- Zr5GeSb3 (space group P63/mcm): PBE total magnetic moment per atom 0.00 μB/atom
- CrFe4Ra3O12 (space group C2): PBE+U total magnetic moment per atom 0.00 μB/atom
- Hf2BiNaO6 (space group Amm2): HSE06 total magnetic moment per atom 0.00 μB/atom
- TiCaSr3O6 (space group R-3c): r2SCAN total magnetic moment per atom 0.00 μB/atom
- CuTiGe (space group Pnma): r²SCAN+rVV10 total magnetic moment per atom 0.00 μB/atom
- SnCdNa2Se4 (space group Pmn21): r²SCAN+rVV10 total magnetic moment per atom 0.00 μB/atom
- Li3TaSe4 (space group P-43m): PBE total magnetic moment per atom 0.00 μB/atom
- Zr2N (space group P-3m1): r2SCAN total magnetic moment per atom 0.18 μB/atom
- CrFeTlO5 (space group Ima2): r²SCAN+U total magnetic moment per atom 0.00 μB/atom
- MgBaS2 (space group R-3m): r²SCAN+rVV10 total magnetic moment per atom 0.00 μB/atom
- Be2Ni3Mn (space group Cmmm): r2SCAN total magnetic moment per atom 0.84 μB/atom
- OsNb2B2 (space group P4/mbm): r2SCAN total magnetic moment per atom 0.00 μB/atom
- In2CaSe4 (space group Fd-3m): r²SCAN+rVV10 total magnetic moment per atom 0.00 μB/atom
- Mg5TeSe3S (space group P1): r²SCAN+rVV10 total magnetic moment per atom 0.00 μB/atom
- NbLiN2 (space group P3): r2SCAN total magnetic moment per atom 0.00 μB/atom
- TcTiBaRaO6 (space group Cm): r²SCAN+rVV10 total magnetic moment per atom 0.00 μB/atom